First-principles data

When substitutional gold on the platinum site (site 1 of 2) in Ni3Ti-type Pt$_{3}$Ti (x_Au = 8.33%) is calculated with optB88-vdW, the density of states within about 0.4 eV of the Fermi level is 0.653 states/eV per atom.

When orthorhombic Sn$_{5}$Ge$_{2}$Si$_{3}$ (space group No. 44) is calculated with r2SCAN+D3(BJ)-ATM, the density of states within about 0.4 eV of the Fermi level is 0.092 states/eV per atom.

We ran DFT-LDA on substitutional mercury on the gallium site in tetragonal Ga$_{2}$ZnSc$_{3}$ (space group No. 123) (1-in-8 replacement) and found that its density of states within about 0.4 eV of the Fermi level is 0.650 states/eV per atom.

When substitutional lanthanum on the tantalum site (site 2 of 3) in hexagonal TaSe$_{2}$ (space group No. 187) (1-in-16 replacement) is calculated with HISS (remark: doubtful: the cells may differ in a second way, such as a distortion that only some of them made, so their differences needn't come from the stated change), the density of states within about 0.4 eV of the Fermi level is 0.316 states/eV per atom.

We ran r2SCAN meta-GGA on Ta3Nb2Au (space group Cmmm) and found that its density of states within about 0.4 eV of the Fermi level is 0.821 states/eV per atom and its energy of mixing from Nb5Au and Ta5Au in the Cmmm structure is -13.47 meV/atom.

When neutral antisite yttrium on the lanthanum sublattice in orthorhombic Ga$_{3}$Pt$_{4}$YLa$_{2}$ (space group No. 21) (30-atom simulation cell) is calculated with r2SCAN meta-GGA, the density of states within about 0.4 eV of the Fermi level is 0.582 states/eV per atom.

We ran SOGGA on Ga substituting for Ni in FeCo2Ni (space group R3m) (25% Ga) and found that its density of states within about 0.4 eV of the Fermi level is 1.090 states/eV per atom, its spin polarisation near the Fermi level is -41.76 %, its net spin moment of the cell is 23.23 μB and its largest spin moment on one atom is 2.251 μB.

When substitutional lutetium on the titanium site (site 3 of 3) in monoclinic Ti$_{6}$Ba$_{2}$O$_{13}$ (space group No. 12) (1-in-12 replacement) is calculated with r2SCAN meta-GGA, the density of states within about 0.4 eV of the Fermi level is 0.306 states/eV per atom.

When Au substituting for Ru in Ba2RuIrGa6 (space group Fm-3m) (1 in 4) is calculated with GGA-PBEsol, the density of states within about 0.4 eV of the Fermi level is 0.395 states/eV per atom.

When a neutral carbon monovacancy (site 3 of 6) in monoclinic GeSiC$_{3}$ (space group No. 8) (30-atom simulation cell) is calculated with r2SCAN meta-GGA, the density of states within about 0.4 eV of the Fermi level is 0.130 states/eV per atom.

When neutral antisite platinum on the silicon sublattice (site 2 of 3) in tetragonal InPt$_{3}$La$_{2}$Si$_{4}$ (space group No. 115) (30-atom simulation cell) is calculated with r2SCAN+D3(BJ), the density of states within about 0.4 eV of the Fermi level is 0.315 states/eV per atom.

We ran r2SCAN+rVV10 on Co substituting for Ni in SrNi2Zn3 (space group P6/mmm) (1 in 12) and found that its density of states within about 0.4 eV of the Fermi level is 0.498 states/eV per atom.